| Crystal | Space group | Case | Method | Remark | Formation energy E_f [eV] |
|---|---|---|---|---|---|
| Li3PS2Se2 | #5 | neutral selenium vacancy (V(Se)), 32-atom supercell, elemental reference states | SevenNet-l3i5 (machine-learned potential) | - | 1.12 |
| nickel gallium sulfide | #12 | neutral gallium self-interstitial (Ga(i)), 28-atom supercell, elemental reference states | MACE-MPA-0 (machine-learned potential) | doubtful: it includes the strain energy of another functional's geometry | 0.25 |
| Ga4Al4P5As3 | #8 | neutral arsenic-on-phosphorus antisite (As(P)) (site 1 of 5), 32-atom supercell, elemental reference states | DFT (PBEsol) | - | 0.22 |
| Sb4Se3Te3 | #1 | neutral antimony vacancy (V(Sb)) (site 2 of 4), 30-atom supercell, elemental reference states | PET-OMat-S (machine-learned potential) | doubtful: it includes the strain energy of another functional's geometry | 1.34 |
| WRe3B8 | #8 | neutral boron vacancy (V(B)) (site 4 of 4), 24-atom supercell, elemental reference states | optB88-vdW | doubtful: it includes the strain energy of another functional's geometry | 2.97 |
| scheelite-type silver perrhenate | - | neutral silver vacancy (V(Ag)), 48-atom supercell, elemental reference states | SCAN | doubtful: it includes the strain energy of another functional's geometry | 1.77 |
| Tl2WCl6 | #225 | neutral interstitial hydrogen (H(i)), 36-atom supercell, elemental reference states | r²SCAN+SOC | - | 3.21 |
| Al2AsSb | #21 | neutral aluminum vacancy (V(Al)) (site 1 of 2), 24-atom supercell, elemental reference states | PET-OMat-S (machine-learned potential) | - | 2.97 |
| Hf2Ta3C5 | #12 | neutral tantalum vacancy (V(Ta)) (site 1 of 2), 30-atom supercell, elemental reference states | MACE-MPA-0 (machine-learned potential) | - | 5.96 |
| Na3AlGeSe | #9 | neutral selenium self-interstitial (Se(i)), 24-atom supercell, elemental reference states | DFT (PBEsol) | - | -1.35 |
| SnSi5C6 | P3m1 | neutral Si vacancy (site 5 of 5), 36-atom cell, from the pure elements | DFT (PBE) | - | 7.26 |
| nickel | #225 | neutral interstitial oxygen (O(i)), 27-atom supercell, elemental reference states | DFT (PBE) | - | 0.72 |
| β-silicon nitride | #176 | neutral nitrogen vacancy (V(N)) (site 1 of 2), N-rich environment, 28 atoms per supercell | DFT (PBEsol) | doubtful | 5.83 |
| YIn3N4 | #221 | neutral indium-on-yttrium antisite (In(Y)), 32-atom supercell, elemental reference states | MACE-MPA-0 (machine-learned potential) | - | 3.62 |
| Zr3CN | #148 | neutral carbon-on-nitrogen antisite (C(N)), 30-atom supercell, elemental reference states | PET-OMat-S (machine-learned potential) | - | 1.99 |
| tetragonal PbTiO3 | P4mm | neutral O vacancy (next to 1 Ti), 30-atom cell, from the pure elements | DFT-LDA | doubtful: it includes the strain energy of another functional's geometry | 5.31 |